First-principles data

DFT-r2SCAN gives a (010)-oriented surface of monoclinic Sc3AsSe2 (No. 12) (slab thickness = 5.7 Å) a surface energy of 1.27 J m-2. r2SCAN+rVV10 gives a (110)-oriented surface of tetragonal Sc2MoMn (No. 99) (slab thickness = 4.3 Å) a surface energy of 1.83 J m-2. HISS gives a (100)-oriented surface of tetragonal NbNi2Si2 (No. 139) (slab thickness = 5.4 Å) (remark: doubtful: it includes the strain energy of another functional's geometry) a surface energy of 2.69 J m-2. DFT-PBEsol predicts that the (11-20) surface of ScCuIn (P63/mmc) (6.7 Å film) has a surface energy of 1.52 J m-2.